Simulation summary

We ran ωB97M-V/SMD//B3LYP-D4 on water attack on SiH(SiH$_3$)$_2$-H (a cluster analogue of silicon) with Si–H bond rupture in aqueous media (1 further explicit water, in pure water, direct path with no adduct) (remark: this method missed its lab check; the change with temperature is unreliable) and found that its ΔG‡(80 °C, largest rise from reactants or any earlier minimum) is 172.8 kJ mol⁻¹, its log₁₀(k$_{TST}$/s⁻¹) per bond (pure H₂O, 80 °C) is -12.7, its ΔG‡(160 °C, largest rise from reactants or any earlier minimum) is 185.0 kJ mol⁻¹ and its log₁₀(k$_{TST}$/s⁻¹) per bond (pure H₂O, 160 °C) is -9.4.
When OH⁻-induced splitting of GeH$_3$-SiH$_3$ (SiGe model cluster) at its Ge–Si bond under aqueous conditions (3 additional explicit water molecules, 1 M etchant, direct pathway without adduct formation) is calculated with ωB97M-V/SMD//B3LYP-D4 (remark: this method missed its lab check; the change with temperature is unreliable; ωB97M-V's barriers for Ge and SiGe are far above those from measured etch rates), the ΔG‡(80 °C, largest rise from reactants or any earlier minimum) is 121.4 kJ mol⁻¹ and the per-bond log10 TST rate (rate in s⁻¹) for 1 M etchant at T = 80 °C is -5.1.
We ran ωB97M-V/SMD//B3LYP-D4 on acid hydrolysis of the Si–O bond in Si(OH)$_3$-OPO(OH)$_2$ (a cluster model of phosphosilicate glass) by H$_3$O⁺ in aqueous solution (3 extra explicit H2O, [etchant] = 1 M, associative pathway) (remark: this method missed its lab check; the change with temperature is unreliable; probably too high, as the hydronium must stay beside the bond) and found that its ΔG‡(80 °C, largest rise from reactants or any earlier minimum) is 72.2 kJ mol⁻¹, its per-bond log10 TST rate (rate in s⁻¹) for 1 M etchant at T = 80 °C is 2.2, its ΔG‡(160 °C, largest rise from reactants or any earlier minimum) is 91.1 kJ mol⁻¹ and its per-bond log10 TST rate (rate in s⁻¹) for 1 M etchant at T = 160 °C is 2.0.
We ran ωB97M-V/SMD//B3LYP-D4 on the aqueous cleavage of the Ti-N bond of Ti(NH2)3-NHTi(NH2)3 (a cluster model of a nitrogen-rich nitride of Ti) by acid hydrolysis with H3O⁺ (hydrolytic pathway, 1 M etchant, 3 added explicit waters) (remark: this method missed its lab check; the change with temperature is unreliable; the metal has fewer neighbors than in many solids, so may react far more easily than its film; the metal may hold too few waters; ωB97M-V's barriers on metals are below measured ones; forms with a further bridge, which can be much lower, were left out) and found that its ΔG‡(80 °C, largest rise from reactants or any earlier minimum) is 50.7 kJ mol⁻¹, its per-bond log10 TST rate (rate in s⁻¹) for 1 M etchant at T = 80 °C is 5.4, its ΔG‡(160 °C, largest rise from reactants or any earlier minimum) is 51.2 kJ mol⁻¹ and its per-bond log10 TST rate (rate in s⁻¹) for 1 M etchant at T = 160 °C is 6.8.
When the aqueous cleavage of the Si-O bond of Si(OH)-O at a corner of the prism Si6O9, on the edge between its two triangles, whose other corners bear H (a cluster model of SiO2) by HF2⁻ (3 extra explicit H2O, [etchant] = 1 M, associative pathway) is calculated with ωB97M-V/SMD//B3LYP-D4 (remark: this method missed its lab check; the change with temperature is unreliable), the ΔG‡(80 °C, largest rise from reactants or any earlier minimum) is 64.6 kJ mol⁻¹ and the per-bond log10 TST rate (rate in s⁻¹) for 1 M etchant at T = 80 °C is 3.3.
We ran ωB97M-V/SMD//B3LYP-D4 on the aqueous cleavage of the Si-Si bond of SiH(OSiH3)2-SiH3 (a cluster model of silicon's native oxide) by water (3 further explicit waters, in pure water, associative path) (remark: this method missed its lab check; the change with temperature is unreliable) and found that its ΔG‡(80 °C, largest rise from reactants or any earlier minimum) is 109.7 kJ mol⁻¹, its log₁₀(k$_{TST}$/s⁻¹) per bond (pure H₂O, 80 °C) is -3.4, its ΔG‡(160 °C, largest rise from reactants or any earlier minimum) is 124.6 kJ mol⁻¹ and its log₁₀(k$_{TST}$/s⁻¹) per bond (pure H₂O, 160 °C) is -2.1.
We ran ωB97M-V/SMD//B3LYP-D4 on the Si-N bond-breaking reaction in wet etching of silicon nitride by aqueous HF plus H$_3$O⁺ (cluster model Si(NH$_2$)F$_2$-N(SiH$_3$)$_2$) (reactants plus 3 explicit H2O, preformed etchant complex conc. 1 M, associative mechanism) (remark: this method missed its lab check; the change with temperature is unreliable; probably overstates the barrier, as another protonated group would leave first; ωB97M-V's Si-N barriers are far below those from measured etch rates) and found that its ΔG‡(80 °C, largest rise from reactants or any earlier minimum) is 34.5 kJ mol⁻¹ and its log10 of the per-bond transition state theory rate in s⁻¹ at 80 °C with 1 M preformed etchant complex is 7.8.
We ran ωB97M-V/SMD//B3LYP-D4 on the aqueous cleavage of the Si-O bond of Si(OSi(OH)3)2(OH)-OSi(OH)3 (a cluster model of SiO2) by acid hydrolysis with H3O⁺ (3 extra explicit H2O, [etchant] = 1 M, associative pathway) (remark: this method missed its lab check; the change with temperature is unreliable; probably too high, as the hydronium must stay beside the bond) and found that its ΔG‡(80 °C, largest rise from reactants or any earlier minimum) is 106.0 kJ mol⁻¹, its per-bond log10 TST rate (rate in s⁻¹) for 1 M etchant at T = 80 °C is -2.8, its ΔG‡(160 °C, largest rise from reactants or any earlier minimum) is 125.0 kJ mol⁻¹ and its per-bond log10 TST rate (rate in s⁻¹) for 1 M etchant at T = 160 °C is -2.1.
We ran ωB97M-V/SMD//B3LYP-D4 on Si–N bond cleavage by F⁻ in the silicon nitride cluster model Si(NHSiH$_3$)(NH$_2$)$_2$-NHSiH$_3$ in aqueous solution (3 extra explicit H2O, [etchant] = 1 M, associative pathway) (remark: this method missed its lab check; the change with temperature is unreliable; ωB97M-V's Si-N barriers are far below those from measured etch rates) and found that its ΔG‡(80 °C, largest rise from reactants or any earlier minimum) is 91.7 kJ mol⁻¹ and its per-bond log10 TST rate (rate in s⁻¹) for 1 M etchant at T = 80 °C is -0.7.
We ran ωB97M-V/SMD//B3LYP-D4 on the aqueous cleavage of the Si-O bond of Si(OSiH3)2(SiH3)-OSiH3 (a cluster model of silicon's native oxide) by water (3 further explicit waters, in pure water, associative path) (remark: this method missed its lab check; the change with temperature is unreliable) and found that its ΔG‡(80 °C, largest rise from reactants or any earlier minimum) is 108.5 kJ mol⁻¹, its log₁₀(k$_{TST}$/s⁻¹) per bond (pure H₂O, 80 °C) is -3.2, its ΔG‡(160 °C, largest rise from reactants or any earlier minimum) is 125.8 kJ mol⁻¹ and its log₁₀(k$_{TST}$/s⁻¹) per bond (pure H₂O, 160 °C) is -2.2.
We ran ωB97M-V/SMD//B3LYP-D4 on the aqueous cleavage of the Ge-O bond of Ge(OH)3-OSiH3 (a cluster model of SiGe's oxide) by HO2⁻ (keeping its O-O bond) (3 extra explicit H2O, [etchant] = 1 M, associative pathway) (remark: this method missed its lab check; the change with temperature is unreliable) and found that its ΔG‡(80 °C, largest rise from reactants or any earlier minimum) is 46.1 kJ mol⁻¹ and its per-bond log10 TST rate (rate in s⁻¹) for 1 M etchant at T = 80 °C is 6.0.
When the scission of the Si-N bond of Si(NHSiH$_3$)(NH$_2$)$_2$-NH$_2$ (a Si3N4 model cluster) by OH⁻ in aqueous solution (3 extra explicit H2O, [etchant] = 1 M, associative pathway) is calculated with ωB97M-V/SMD//B3LYP-D4 (remark: this method missed its lab check; the change with temperature is unreliable; ωB97M-V's Si-N barriers are far below those from measured etch rates), the ΔG‡(80 °C, largest rise from reactants or any earlier minimum) is 72.0 kJ mol⁻¹ and the per-bond log10 TST rate (rate in s⁻¹) for 1 M etchant at T = 80 °C is 2.2.
When the reaction of NH$_3$(aq) with the low-k SiOCH model cluster Si(CH$_3$)$_3$-OSiH$_3$ that cleaves the Si–O bond (3 extra explicit H2O, [etchant] = 1 M, associative pathway) is calculated with ωB97M-V/SMD//B3LYP-D4 (remark: this method missed its lab check; the change with temperature is unreliable), the ΔG‡(80 °C, largest rise from reactants or any earlier minimum) is 122.8 kJ mol⁻¹ and the per-bond log10 TST rate (rate in s⁻¹) for 1 M etchant at T = 80 °C is -5.3.
We ran ωB97M-V/SMD//B3LYP-D4 on aqueous Si–Si hydrolysis of the silicon model cluster SiH$_2$(OH)–Si(SiH$_3$)$_3$ (extra explicit H2O: 3, medium: pure water, mechanism: direct with no adduct) (remark: this method missed its lab check; the change with temperature is unreliable) and found that its ΔG‡(80 °C, largest rise from reactants or any earlier minimum) is 78.7 kJ mol⁻¹, its log₁₀(k$_{TST}$/s⁻¹) per bond (pure H₂O, 80 °C) is 1.2, its ΔG‡(160 °C, largest rise from reactants or any earlier minimum) is 89.6 kJ mol⁻¹ and its log₁₀(k$_{TST}$/s⁻¹) per bond (pure H₂O, 160 °C) is 2.2.
We ran ωB97M-V/SMD//B3LYP-D4 on H$_3$O⁺-mediated Si–N hydrolysis in the SiN_x cluster model Si(NHSiH$_3$)$_2$(NH$_2$)-NH$_2$ in aqueous acid (3 extra explicit H2O, [etchant] = 1 M, associative pathway) (remark: this method missed its lab check; the change with temperature is unreliable; the vibrations don't confirm a saddle; ωB97M-V's Si-N barriers are far below those from measured etch rates) and found that its ΔG‡(80 °C, largest rise from reactants or any earlier minimum) is 22.3 kJ mol⁻¹, its per-bond log10 TST rate (rate in s⁻¹) for 1 M etchant at T = 80 °C is 9.6, its ΔG‡(160 °C, largest rise from reactants or any earlier minimum) is 33.4 kJ mol⁻¹ and its per-bond log10 TST rate (rate in s⁻¹) for 1 M etchant at T = 160 °C is 8.9.
When the aqueous cleavage of the Sn-N bond of Sn(OH)3-NHSn(OH)3 (a cluster model of the oxidised surface of a nitride of Sn) by water (3 further explicit waters, in pure water, hydrolysis) is calculated with ωB97M-V/SMD//B3LYP-D4 (remark: this method missed its lab check; the change with temperature is unreliable; the metal has fewer neighbors than in many solids, so may react far more easily than its film; the metal may hold too few waters; ωB97M-V's barriers on metals are below measured ones; forms with a further bridge, which can be much lower, were left out), the ΔG‡(80 °C, largest rise from reactants or any earlier minimum) is 50.6 kJ mol⁻¹, the log₁₀(k$_{TST}$/s⁻¹) per bond (pure H₂O, 80 °C) is 5.4, the ΔG‡(160 °C, largest rise from reactants or any earlier minimum) is 50.5 kJ mol⁻¹ and the log₁₀(k$_{TST}$/s⁻¹) per bond (pure H₂O, 160 °C) is 6.9.